Task: estimate the r2SCAN+rVV10 result for a gain peak (mostly the antisymmetric P-H stretch of PH2 bonded to Ge) in the infrared difference spectrum (after less before, reacting groups only, field normal to the surface, 20 cm-1 line width) of the step PH3(g) → PH2* + H* (at the two atoms of one dimer (bare Ge and bare Ge)) on clean (2 × 1) Si(001) surface (simulation cell of 2.4 nm²) (remark: the product may have lower forms).
Answer: ν̃_harm 2359 cm-1